DFT results

titanite-type CaGe2O5 (C2/c), iron incorporated on the germanium sublattice (FeGe) (6-fold site), 1 out of 8 by LDA -> net μ_spin per cell 4 Bohr magnetons, largest local magnetic moment (spin contribution) 3.037 Bohr magnetons
Mg3Cd3S5Te (Cm), arsenic incorporated on the sulfur sublattice (AsS) (site 3 of 5), 1 out of 15 by M06-SX (remark: doubtful) -> net μ_spin per cell 1 Bohr magnetons
Cr5S8 (C2/m), neutral N interstitial, 26-atom cell by r2SCAN (remark: not the ground state; doubtful: the result may owe much to the strain of another method's geometry) -> net μ_spin per cell 27 Bohr magnetons
KH3Cu2P2O8F2 (C2/m), neutral oxygen monovacancy (VO) (site 1 of 3), cell size N_atoms = 36 by r²SCAN+D3(BJ) -> net μ_spin per cell 2 Bohr magnetons, largest local magnetic moment (spin contribution) 0.736 Bohr magnetons
PdSi7O16 (P1), two solute atoms far from each other by LDA -> net μ_spin per cell 4 Bohr magnetons, largest local magnetic moment (spin contribution) 0.779 Bohr magnetons
Cd4Hg4S5Te3 (Pm), antimony incorporated on the tellurium sublattice (SbTe) (site 1 of 3), 1 out of 6 by r²SCAN+D3(BJ) (remark: doubtful: the moment doesn't fit the electron count, so bands are partly filled on this k-mesh) -> net μ_spin per cell 0.667 Bohr magnetons, largest local magnetic moment (spin contribution) 0.170 Bohr magnetons
trirutile MgBi2O6, lead incorporated on the bismuth sublattice (PbBi), doped with 6.25% lead by r²SCAN+rVV10 (remark: doubtful: the moment doesn't fit the electron count, so bands are partly filled on this k-mesh) -> net μ_spin per cell 0.750 Bohr magnetons, largest local magnetic moment (spin contribution) 0.079 Bohr magnetons
Mg8PSe7 (Imma), intermediate defect pair by PBEsol -> net μ_spin per cell 2 Bohr magnetons, largest local magnetic moment (spin contribution) 0.439 Bohr magnetons, energy of the pair relative to the two isolated defects -0.043 eV
InGa5P2As4 (Pmm2), neutral gallium on the phosphorus site (GaP) (site 2 of 2), cell size N_atoms = 24 by r²SCAN+D3(BJ) (remark: doubtful) -> net μ_spin per cell 0.469 Bohr magnetons, largest local magnetic moment (spin contribution) 0.086 Bohr magnetons
Al7P6As (Imm2), silicon incorporated on the aluminum sublattice (SiAl) (site 1 of 4), 1 out of 14 by r2SCAN (remark: doubtful) -> net μ_spin per cell 0.315 Bohr magnetons, largest local magnetic moment (spin contribution) 0.017 Bohr magnetons
Na2MgAlF7 (Imma), neutral F vacancy (next to 1 Al and 1 Mg), 44-atom cell by r²SCAN+rVV10 -> net μ_spin per cell 1 Bohr magnetons, largest local magnetic moment (spin contribution) 0.062 Bohr magnetons
Sr2InSbO6 (C2/m), neutral strontium monovacancy (VSr), cell size N_atoms = 30 by BLYP+D3(BJ) -> net μ_spin per cell 1.999 Bohr magnetons, largest local magnetic moment (spin contribution) 0.333 Bohr magnetons
hexagonal chromium disilicide, copper incorporated on the silicon sublattice (CuSi), 1 out of 18 by TM (remark: doubtful: the moment doesn't fit the electron count, so bands are partly filled on this k-mesh) -> net μ_spin per cell 2.554 Bohr magnetons, largest local magnetic moment (spin contribution) 0.473 Bohr magnetons
In3Al2NP4 (Cm), neutral indium monovacancy (VIn) (next to 4 P), cell size N_atoms = 30 by BLYP+D3 -> net μ_spin per cell 1 Bohr magnetons, largest local magnetic moment (spin contribution) 0.378 Bohr magnetons
silver dichromate (C2/m), lead incorporated on the silver sublattice (PbAg), 1 out of 6 by PBEsol+U -> net μ_spin per cell 1 Bohr magnetons, largest local magnetic moment (spin contribution) 0.563 Bohr magnetons
CdZnIn4O8 (R3m), neutral zinc monovacancy (VZn), cell size N_atoms = 56 by LDA -> net μ_spin per cell 2 Bohr magnetons, largest local magnetic moment (spin contribution) 0.112 Bohr magnetons
ferroelectric lithium niobate, arsenic incorporated on the lithium sublattice (AsLi), 1 out of 8 by BEEF-vdW (remark: doubtful) -> net μ_spin per cell 2 Bohr magnetons
TiCoPtAl (R3m), neutral Pt-on-Co antisite, 32-atom cell by r2SCAN (remark: doubtful: the moment doesn't fit the electron count, so bands are partly filled on this k-mesh) -> net μ_spin per cell 0.596 Bohr magnetons, largest local magnetic moment (spin contribution) 1.669 Bohr magnetons
lead hafnate (P21/m), antimony incorporated on the lead sublattice (SbPb), doped with 12.5% antimony by HSE06 (remark: doubtful) -> net μ_spin per cell 0.000 Bohr magnetons, largest local magnetic moment (spin contribution) 0.000 Bohr magnetons
RbKBrI (P4/mmm), sulfur incorporated on the iodine sublattice (SI), 1 out of 8 by PBEsol -> net μ_spin per cell 0.996 Bohr magnetons, largest local magnetic moment (spin contribution) 0.491 Bohr magnetons
manganese aluminum (Pm-3m), niobium incorporated on the aluminum sublattice (NbAl), 1 out of 16 by r2SCAN (remark: doubtful) -> net μ_spin per cell 50.88 Bohr magnetons
α-germanium telluride (R3m), vanadium incorporated on the germanium sublattice, 1 out of 16 by LDA -> net μ_spin per cell 3 Bohr magnetons, largest local magnetic moment (spin contribution) 2.397 Bohr magnetons
LuSBr (Pmmn), arsenic incorporated on the sulfur sublattice (AsS), 1 out of 8 by r²SCAN+D3(BJ)-ATM -> net μ_spin per cell 1 Bohr magnetons, largest local magnetic moment (spin contribution) 0.489 Bohr magnetons
CsFeGaF6 (P312), neutral interstitial oxygen atom (O_i), cell size N_atoms = 27 by r²SCAN+rVV10 -> net μ_spin per cell 14 Bohr magnetons, largest local magnetic moment (spin contribution) 3.902 Bohr magnetons